Calculated properties

Crystal, Case, Theory, Remark, Result
clean (100)-oriented TiN surface, "MoCl5 adsorbed on a full inhibitor layer of imidazole (bound by imidazole → C3H3N2* + ½ H2; 3.9 per nm²), less one molecule per cell,, 1.78 nm² periodic slab model", transition-state theory on rev-vdW-DF2//r2SCAN+rVV10, "not checked against measurements; the inhibitors move aside, over an unknown barrier; with estimated vibrations", activation energy for molecular desorption from the Arrhenius equation at 400 °C 3.99 eV; log10 of the molecular desorption rate constant in s⁻¹ at 250 °C -19.2; log10 of the molecular desorption rate constant in s⁻¹ at 400 °C -10.6; log10 of the molecular desorption rate constant in s⁻¹ at 550 °C -5.2
clean (100)-oriented TiC surface, "(cyclopentadienyl)tris(dimethylamido)hafnium adsorbed, 1.21 nm² periodic slab model", transition-state theory on optB88-vdW//r2SCAN+rVV10, not checked against measurements, activation energy for molecular desorption from the Arrhenius equation at 250 °C 1.46 eV; log10 of the molecular desorption rate constant in s⁻¹ at 150 °C 5.6; log10 of the molecular desorption rate constant in s⁻¹ at 250 °C 9.0; log10 of the molecular desorption rate constant in s⁻¹ at 350 °C 11.2; log10 of the molecular desorption rate constant in s⁻¹ at 450 °C 12.8
"Pt (111), bare", "tetrakis(dimethylamido)hafnium adsorbed on a full inhibitor layer of acetic acid (bound by AcOH → C2H3O2* + ½ H2; 7.2 per nm²), less one molecule per cell,, 1.67 nm² periodic slab model", transition-state theory on rev-vdW-DF2//r2SCAN+rVV10, "not checked against measurements; the inhibitors move aside, over an unknown barrier; with estimated vibrations", activation energy for molecular desorption from the Arrhenius equation at 250 °C 1.14 eV; log10 of the molecular desorption rate constant in s⁻¹ at 150 °C 9.3; log10 of the molecular desorption rate constant in s⁻¹ at 250 °C 12.0
a-Si3N4 with 4.3 F/nm² and 4.3 NH/nm², "tetrakis(tert-butoxo)hafnium adsorbed, 1.16 nm² periodic slab model", transition-state theory on HSE06-D3(BJ)//r2SCAN+rVV10, not checked against measurements; crowded by its periodic images; one patch of a glass that a learned potential made; the slab has a lower form, activation energy for molecular desorption from the Arrhenius equation at 250 °C 1.27 eV; log10 of the molecular desorption rate constant in s⁻¹ at 150 °C 5.4; log10 of the molecular desorption rate constant in s⁻¹ at 250 °C 8.4; log10 of the molecular desorption rate constant in s⁻¹ at 350 °C 10.3; log10 of the molecular desorption rate constant in s⁻¹ at 450 °C 11.7
amorphous MoO3 with 4.1 OH per nm² (a model of molybdenum's native oxide), "bis(cyclopentadienyl)ruthenium adsorbed, 1.46 nm² cell", transition-state theory on optB88-vdW//r2SCAN+rVV10, not checked against measurements; a structure isn't fully relaxed; an electron probably moves on adsorption; its electronic state is in doubt; one patch of a glass that a learned potential made; the adsorbed molecule is an ion, activation energy for molecular desorption from the Arrhenius equation at 250 °C 1.06 eV; log10 of the molecular desorption rate constant in s⁻¹ at 150 °C 3.1; log10 of the molecular desorption rate constant in s⁻¹ at 250 °C 5.6; log10 of the molecular desorption rate constant in s⁻¹ at 350 °C 7.2; log10 of the molecular desorption rate constant in s⁻¹ at 450 °C 8.4
OH-terminated amorphous HfO2 (6.7 OH nm⁻²), "HfCl4 adsorbed on a full inhibitor layer of butyltrihydroxysilane (bound by Si(nBu)(OH)3 + OH* → SiC4H11O3* + H2O; 4.2 per nm²), less one molecule per cell,, 1.19 nm² periodic slab model", transition-state theory on r2SCAN+rVV10, not checked against measurements; one patch of a glass that a learned potential made; the reference layer relaxed to a lower form; with estimated vibrations, activation energy for molecular desorption from the Arrhenius equation at 250 °C 1.61 eV; log10 of the prefactor of molecular desorption in s⁻¹ at 250 °C 17.3; log10 of the molecular desorption rate constant in s⁻¹ at 150 °C -1.9; log10 of the molecular desorption rate constant in s⁻¹ at 250 °C 1.8; log10 of the molecular desorption rate constant in s⁻¹ at 350 °C 4.3
"Ru (0001), bare", "tris(acetylacetonato)ruthenium adsorbed, 1.57 nm² periodic slab model", transition-state theory on r2SCAN+rVV10, crowded by its periodic images; the adsorbed molecule has a nearly broken bond, activation energy for molecular desorption from the Arrhenius equation at 250 °C 4.97 eV; log10 of the prefactor of molecular desorption in s⁻¹ at 250 °C 22.9; log10 of the molecular desorption rate constant in s⁻¹ at 150 °C -36.3; log10 of the molecular desorption rate constant in s⁻¹ at 250 °C -24.9; log10 of the molecular desorption rate constant in s⁻¹ at 350 °C -17.3; log10 of the molecular desorption rate constant in s⁻¹ at 450 °C -11.8
"W (110), bare", "dimethylbis(methylcyclopentadienyl)hafnium adsorbed on a full inhibitor layer of aniline (bound by aniline → C6H6N* + ½ H2; 2.7 per nm²), 1.48 nm² periodic slab model", transition-state theory on rev-vdW-DF2//r2SCAN+rVV10, not checked against measurements; with estimated vibrations, activation energy for molecular desorption from the Arrhenius equation at 250 °C 0.64 eV; log10 of the molecular desorption rate constant in s⁻¹ at 150 °C 10.7; log10 of the molecular desorption rate constant in s⁻¹ at 250 °C 12.2
"disordered RuO2/Ru(0001) with 3.8 OH nm⁻², a stand-in for ruthenium's native oxide", "bis(cyclopentadienyl)ruthenium adsorbed, 1.57 nm² periodic slab model", transition-state theory on optB88-vdW//r2SCAN+rVV10, not checked against measurements; its electronic state is in doubt; one patch of a glass that a learned potential made, activation energy for molecular desorption from the Arrhenius equation at 250 °C 1.00 eV; log10 of the molecular desorption rate constant in s⁻¹ at 150 °C 4.7; log10 of the molecular desorption rate constant in s⁻¹ at 250 °C 7.0; log10 of the molecular desorption rate constant in s⁻¹ at 350 °C 8.6; log10 of the molecular desorption rate constant in s⁻¹ at 450 °C 9.6
"Co (0001), bare", "bis(cyclopentadienyl)cobalt adsorbed on a full inhibitor layer of acetic acid (bound by AcOH → C2H3O2* + ½ H2; 6.8 per nm²), less one molecule per cell,, 1.47 nm² periodic slab model", transition-state theory on rev-vdW-DF2//r2SCAN+rVV10, "not checked against measurements; its electronic state is in doubt; the inhibitors move aside, over an unknown barrier; with estimated vibrations", activation energy for molecular desorption from the Arrhenius equation at 250 °C 0.58 eV; log10 of the molecular desorption rate constant in s⁻¹ at 150 °C 9.5; log10 of the molecular desorption rate constant in s⁻¹ at 250 °C 10.8; log10 of the molecular desorption rate constant in s⁻¹ at 350 °C 11.7
"Mo (110), bare", "(cyclopentadienyl)indium adsorbed on a full inhibitor layer of aniline (bound by aniline → C6H6N* + ½ H2; 2.6 per nm²), less one molecule per cell,, 1.54 nm² periodic slab model", transition-state theory on rev-vdW-DF2//r2SCAN+rVV10, not checked against measurements; with estimated vibrations, activation energy for molecular desorption from the Arrhenius equation at 250 °C 1.71 eV; log10 of the molecular desorption rate constant in s⁻¹ at 150 °C -2.9; log10 of the molecular desorption rate constant in s⁻¹ at 250 °C 1.0; log10 of the molecular desorption rate constant in s⁻¹ at 350 °C 3.6
OH-terminated amorphous SiO2 (4.1 OH nm⁻²), "dicarbonyl(cyclopentadienyl)cobalt adsorbed on a full inhibitor layer of acetic acid (bound by AcOH + OH* → C2H3O2* + H2O; 3.4 per nm²), 1.45 nm² periodic slab model", transition-state theory on rev-vdW-DF2//r2SCAN+rVV10, not checked against measurements; one patch of a glass that a learned potential made; the slab has a lower form; with estimated vibrations, activation energy for molecular desorption from the Arrhenius equation at 250 °C 0.44 eV; log10 of the molecular desorption rate constant in s⁻¹ at 150 °C 11.9; log10 of the molecular desorption rate constant in s⁻¹ at 250 °C 12.9
"Cu (111), bare", "tricarbonyl(1,3-cyclohexadiene)ruthenium adsorbed on a full inhibitor layer of 3-hexyne (bound by hexyne → C6H9* + ½ H2; 2.7 per nm²), less one molecule per cell,, 1.48 nm² periodic slab model", transition-state theory on r2SCAN+rVV10, "not checked against measurements; the inhibitors move aside, over an unknown barrier; with estimated vibrations", activation energy for molecular desorption from the Arrhenius equation at 250 °C 0.74 eV; log10 of the prefactor of molecular desorption in s⁻¹ at 250 °C 18.1; log10 of the molecular desorption rate constant in s⁻¹ at 150 °C 9.2; log10 of the molecular desorption rate constant in s⁻¹ at 250 °C 10.9; log10 of the molecular desorption rate constant in s⁻¹ at 350 °C 12.0
clean C54-TiSi2(001), "MoO2Cl2 adsorbed on a full inhibitor layer of aniline (bound by aniline → C6H6N* + H*; 4.5 per nm²), less one molecule per cell,, 1.57 nm² periodic slab model", transition-state theory on rev-vdW-DF2//r2SCAN+rVV10, not checked against measurements; a ligand has nearly transferred in the adsorbed state; the slab has a lower form; with estimated vibrations, activation energy for molecular desorption from the Arrhenius equation at 400 °C 2.17 eV; log10 of the molecular desorption rate constant in s⁻¹ at 250 °C -1.7; log10 of the molecular desorption rate constant in s⁻¹ at 400 °C 3.0; log10 of the molecular desorption rate constant in s⁻¹ at 550 °C 5.9
OH-terminated amorphous Al2O3 (7.2 OH nm⁻²), "tris(acetylacetonato)ruthenium adsorbed, 2.22 nm² periodic slab model", transition-state theory on optB88-vdW//r2SCAN+rVV10, "not checked against measurements; a lower, reacted state exists; one patch of a glass that a learned potential made; the slab has a lower form", activation energy for molecular desorption from the Arrhenius equation at 250 °C 1.71 eV; log10 of the molecular desorption rate constant in s⁻¹ at 150 °C 1.1; log10 of the molecular desorption rate constant in s⁻¹ at 250 °C 5.1; log10 of the molecular desorption rate constant in s⁻¹ at 350 °C 7.7; log10 of the molecular desorption rate constant in s⁻¹ at 450 °C 9.6
"amorphous WO3 with a surface OH density of 4.1 per nm², a proxy for native tungsten oxide, with the product of O-H* + MoOF4 → O-MoOF3* + HF in place", "H2 adsorbed, 1.46 nm² periodic slab model", transition-state theory on r2SCAN+rVV10, not checked against measurements; one patch of a glass that a learned potential made; the precursor's own reaction is doubtful, activation energy for molecular desorption from the Arrhenius equation at 250 °C 0.02 eV; log10 of the prefactor of molecular desorption in s⁻¹ at 250 °C 12.4; log10 of the molecular desorption rate constant in s⁻¹ at 150 °C 12.1; log10 of the molecular desorption rate constant in s⁻¹ at 250 °C 12.2; log10 of the molecular desorption rate constant in s⁻¹ at 350 °C 12.2; log10 of the molecular desorption rate constant in s⁻¹ at 450 °C 12.2
"Si(100)-(2×1), with one OH and one H on each dimer, and every OH on the same side of the row", "tetrakis(ethylmethylamido)hafnium adsorbed, 1.18 nm² cell", transition-state theory on HSE06-D3(BJ)//r2SCAN+rVV10, not checked against measurements; crowded by its periodic images, activation energy for molecular desorption from the Arrhenius equation at 250 °C 1.21 eV; log10 of the molecular desorption rate constant in s⁻¹ at 150 °C 7.7; log10 of the molecular desorption rate constant in s⁻¹ at 250 °C 10.5; log10 of the molecular desorption rate constant in s⁻¹ at 350 °C 12.3
"hydroxylated hexagonal La2O3(0001), with 10.0 OH per nm²", "tricarbonyl(trimethylenemethane)ruthenium adsorbed on a full inhibitor layer of aniline (bound by aniline + OH* → C6H6N* + H2O; 3.3 per nm²), less one molecule per cell,, 1.20 nm² cell", transition-state theory on ωB97M-V//r2SCAN+rVV10, "not checked against measurements; the slab has a lower form; the surface has many forms, and lower ones may exist; with estimated vibrations", activation energy for molecular desorption from the Arrhenius equation at 250 °C 0.81 eV; log10 of the molecular desorption rate constant in s⁻¹ at 150 °C 7.9; log10 of the molecular desorption rate constant in s⁻¹ at 250 °C 9.8; log10 of the molecular desorption rate constant in s⁻¹ at 350 °C 11.0
bare Rh(111), "bis(ethylcyclopentadienyl)ruthenium adsorbed on a full inhibitor layer of aniline (bound by aniline → C6H6N* + ½ H2; 3.0 per nm²), 0.99 nm² cell", transition-state theory on optB88-vdW//r2SCAN+rVV10, not checked against measurements; crowded by its periodic images; its electronic state is in doubt; r2SCAN+rVV10's magnetism here may be an artefact; with estimated vibrations, activation energy for molecular desorption from the Arrhenius equation at 250 °C 1.32 eV; log10 of the molecular desorption rate constant in s⁻¹ at 150 °C 2.5; log10 of the molecular desorption rate constant in s⁻¹ at 250 °C 5.5; log10 of the molecular desorption rate constant in s⁻¹ at 350 °C 7.5
"bare cubic TaN(100), distorted", "ethanol adsorbed, 1.54 nm² periodic slab model", transition-state theory on optB88-vdW//r2SCAN+rVV10, not checked against measurements; a structure isn't fully relaxed; its electronic state is in doubt; the ideal slab's distortion is peculiar to this cell, activation energy for molecular desorption from the Arrhenius equation at 250 °C 1.08 eV; log10 of the molecular desorption rate constant in s⁻¹ at 150 °C 4.0; log10 of the molecular desorption rate constant in s⁻¹ at 250 °C 6.5; log10 of the molecular desorption rate constant in s⁻¹ at 350 °C 8.2; log10 of the molecular desorption rate constant in s⁻¹ at 450 °C 9.4
bare Ta(110), "MoCl5 adsorbed on a full inhibitor layer of aniline (bound by aniline → C6H6N* + ½ H2; 2.4 per nm²), less one molecule per cell,, 1.23 nm² cell", transition-state theory on r2SCAN+rVV10, not checked against measurements; with estimated vibrations, activation energy for molecular desorption from the Arrhenius equation at 400 °C 7.45 eV; log10 of the prefactor of molecular desorption in s⁻¹ at 400 °C 19.0; log10 of the molecular desorption rate constant in s⁻¹ at 250 °C -52.9; log10 of the molecular desorption rate constant in s⁻¹ at 400 °C -36.8; log10 of the molecular desorption rate constant in s⁻¹ at 550 °C -26.7